DFT results

Compound	Symmetry	System	Theory	Distance between the Sb-Te neighbours that the load stretches most (at 5.2% shear strain) [Å]	Distance between the Sb-Te neighbours that the load stretches most (at 5.7% shear strain) [Å]	Distance between the Sb-Te neighbours that the load stretches most (at 6.1% shear strain) [Å]	Distance between the Sb-Te neighbours that the load stretches most (at 7% shear strain) [Å]
Sb2Te3	R-3m, #166	tetradymite structure, shear strain on (0001) toward [2-1-10] with the other five stress components relaxed	r2SCAN+rVV10	3.174	3.174	3.172	3.169